Calculated properties

PBE0-D3(BJ)/SMD//B3LYP-D4 gives the aqueous oxidation of the Si-P bond of SiH2(OH)-PH2 (a cluster model of phosphorus-doped silicon) by ClO⁻ (etchant conc. 1 M, 3 added explicit waters, alternate to the lowest path located, single-step oxidation mechanism) (remark: this method missed its lab check; only the oxidant's O transfer was searched, and its Cl transfer may be much faster) a Gibbs free energy barrier at 25 °C (largest rise from the reactants or any preceding minimum) of 45.8 kJ/mol.

DLPNO-CCSD(T)/CBS//B3LYP-D4 plus ωB97M-V/SMD solvation gives the aqueous oxidation of the Si-Si bond of Si(SiH3)(OH)2-SiH3 (a cluster model of silicon) by HO2⁻ (2 further explicit waters, etchant at 1 mol/L, multistep oxidation) (remark: this method missed its lab check) a Gibbs free energy barrier at 25 °C (largest rise from the reactants or any preceding minimum) of 21.8 kJ/mol and a log10 k (Eyring, per bond, k in s⁻¹, 25 °C, 1 M etchant) of 9.0.

PBE0-D3(BJ)/SMD//B3LYP-D4 gives the splitting of the silicon model compound Si(OH)3-SiH2F at the Si-Si bond by HF in water (plus 3 explicit H2O, etchant conc. 1 M, proceeding associatively) (remark: this method missed its lab check) a Gibbs free energy barrier at 25 °C (largest rise from the reactants or any preceding minimum) of 79.8 kJ/mol and a log10 k (Eyring, per bond, k in s⁻¹, 25 °C, 1 M etchant) of -1.2.

PBE0-D3(BJ)/SMD//B3LYP-D4 gives the aqueous oxidation of the Si-B bond of SiH2(OH)-BH3⁻ (a cluster model of boron-doped silicon) by peracetic acid with HF (3 additional explicit water molecules, 1 M preassociated etchant, single-step oxidation) (remark: this method missed its lab check; another of the molecules may react from a side branch more easily) a Gibbs free energy barrier at 25 °C (largest rise from the reactants or any preceding minimum) of 80.1 kJ/mol and a common logarithm of the transition-state theory (TST) rate per bond per second with 1 molar pre-associated etchant at 25 °C of -1.2.

ωB97M-V/SMD//B3LYP-D4 predicts that Si-N bond breaking in silicon nitride (modeled by the cluster SiF3-N(SiH3)2) by H2O with assistance from F⁻ in aqueous solution (1 M etchant plus 3 more explicit water molecules, associative channel, second alternative to the lowest channel identified) (remark: this method missed its lab check; rough, as a constrained structure stands in for a saddle; ωB97M-V's Si-N barriers are far below those from measured etch rates) has a Gibbs free energy barrier at 25 °C (largest rise from the reactants or any preceding minimum) of 37.8 kJ/mol.

r2SCAN-D4/SMD//B3LYP-D4 gives the aqueous cleavage of the Si-Si bond of SiH(SiH3)F-SiH3 (a cluster model of silicon) by water (helped by H3PO4) (3 further explicit waters, etchant at 1 mol/L, an alternative to the lowest path found, associative path) (remark: this method missed its lab check) a Gibbs free energy barrier at 25 °C (largest rise from the reactants or any preceding minimum) of 101.7 kJ/mol.

ωB97M-V/C-PCM//B3LYP-D4 predicts that the aqueous cleavage of the Si-N bond of SiF3-N(SiH3)2 (a cluster model of silicon nitride) by HF2⁻ (6 further explicit waters, etchant at 1 mol/L, associative path) (remark: this method missed its lab check; rough, as its top isn't a saddle; ωB97M-V's Si-N barriers are far below those from measured etch rates) has a Gibbs free energy barrier at 25 °C (largest rise from the reactants or any preceding minimum) of 39.1 kJ/mol and a log10 k (Eyring, per bond, k in s⁻¹, 25 °C, 1 M etchant) of 5.9.

PBE0-D3(BJ)/SMD//B3LYP-D4 predicts that the aqueous cleavage of the Si-N bond of SiF3-NHSiH3 (a cluster model of silicon nitride) by F⁻ (6 further explicit waters, etchant at 1 mol/L, an alternative to the lowest path found, associative path) (remark: this method missed its lab check; ωB97M-V's Si-N barriers are far below those from measured etch rates) has a Gibbs free energy barrier at 25 °C (largest rise from the reactants or any preceding minimum) of 30.5 kJ/mol.

ωB97M-V/C-PCM//B3LYP-D4 predicts that the aqueous cleavage of the Ge-O bond of Ge(GeH3)(OH)2-OGeH3 (a cluster model of germanium's native oxide) by HF with H3O⁺ (associative alternative to the most favorable pathway found, 1 M etchant as a preformed complex, 3 added explicit waters) (remark: this method missed its lab check) has a Gibbs free energy barrier at 25 °C (largest rise from the reactants or any preceding minimum) of 27.5 kJ/mol.

LC-ωPBE-D3(BJ)/SMD//B3LYP-D4 predicts that Zr(OH)3–OZr(OH)3 + H2O (aqueous Zr–O cleavage, ZrO2 cluster model) (without additional explicit water molecules, etchant 1 mol L⁻¹, hydrolysis route) (remark: this method missed its lab check; the metal has fewer neighbors than in many solids, so may react far more easily than its film; the metal may hold too few waters; ωB97M-V's barriers on metals are below measured ones; forms with a further bridge, which can be much lower, were left out) has a Gibbs free energy barrier at 25 °C (largest rise from the reactants or any preceding minimum) of 54.4 kJ/mol and a lg(k/s⁻¹) per bond from Eyring theory in pure H2O at 25 °C of 3.3.

ωB97M-V/C-PCM//B3LYP-D4 gives the aqueous cleavage of the Ge-O bond of Ge(GeH3)(OH)2-OGeH3 (a cluster model of germanium's native oxide) by water (pure water, 3 explicit water molecules added, associative alternative to the lowest pathway identified) (remark: this method missed its lab check) a Gibbs free energy barrier at 25 °C (largest rise from the reactants or any preceding minimum) of 89.6 kJ/mol.

PBE0-D3(BJ)/SMD//B3LYP-D4 gives H2O2-induced Si–C bond oxidation in aqueous medium for a cluster mimicking low-k SiOC:H (Si(OH)F2-CH3) (explicit solvation by 3 extra waters, 1 molar etchant, oxidation in more than one elementary step) (remark: this method missed its lab check) a Gibbs free energy barrier at 25 °C (largest rise from the reactants or any preceding minimum) of 129.1 kJ/mol and a log10 k (Eyring, per bond, k in s⁻¹, 25 °C, 1 M etchant) of -9.8.

ωB97M-V/SMD//B3LYP-D4 predicts that oxidation of the Si-H bond of SiH2(GeH3)-H (SiGe cluster model) by H2O2(aq) with NH3(aq) (microsolvated by 3 additional waters, 1 M etchant with its components preassociated, oxidation via a stepwise route) (remark: this method missed its lab check) has a Gibbs free energy barrier at 25 °C (largest rise from the reactants or any preceding minimum) of 113.5 kJ/mol and a common logarithm of the transition-state theory (TST) rate per bond per second with 1 molar pre-associated etchant at 25 °C of -7.1.

r2SCAN-D4/SMD//B3LYP-D4 predicts that H3PO4-assisted hydrolysis of the Si–N bond in the silicon nitride cluster model Si(OH)3-NHSi(NH2)3 in aqueous solution (plus 3 explicit H2O, etchant conc. 1 M, proceeding associatively) (remark: this method missed its lab check; ωB97M-V's Si-N barriers are far below those from measured etch rates) has a Gibbs free energy barrier at 25 °C (largest rise from the reactants or any preceding minimum) of 60.1 kJ/mol and a log10 k (Eyring, per bond, k in s⁻¹, 25 °C, 1 M etchant) of 2.3.

r2SCAN-D4/SMD//B3LYP-D4 predicts that W–O bond cleavage in WO2(OH)-OWO2OH (a cluster model of WO3) by H3PO4 in aqueous solution (extra explicit waters: 3, etchant: 1 M, path: new group binds to the metal first) (remark: this method missed its lab check; the metal has fewer neighbors than in many solids, so may react far more easily than its film; the metal may hold too few waters; ωB97M-V's barriers on metals are below measured ones; forms with a further bridge, which can be much lower, were left out) has a Gibbs free energy barrier at 25 °C (largest rise from the reactants or any preceding minimum) of 48.9 kJ/mol and a log10 k (Eyring, per bond, k in s⁻¹, 25 °C, 1 M etchant) of 4.2.

ωB97M-V/C-PCM//B3LYP-D4 gives the aqueous cleavage of the Ge-O bond of Ge(OH)3-OGe(OH)3 (a cluster model of GeO2) by HF2⁻ (3 further explicit waters, etchant at 1 mol/L, associative path) (remark: this method missed its lab check) a Gibbs free energy barrier at 25 °C (largest rise from the reactants or any preceding minimum) of 24.4 kJ/mol and a log10 k (Eyring, per bond, k in s⁻¹, 25 °C, 1 M etchant) of 8.5.